First-principles data

- rhombohedral GaTiF6 (gallium titanium fluoride) (space group R-3): DFT-r2SCAN volume 13 Å³/atom
- Rb5Cu4O9 (space group Immm): DFT-r2SCAN volume 20 Å³/atom
- Cs2Mg3Sn3O10 (space group C2/m): DFT-r2SCAN volume 15 Å³/atom
- tetragonal RbTlCl2 (rubidium thallium chloride) (space group P4/mmm): HSEsol volume 33 Å³/atom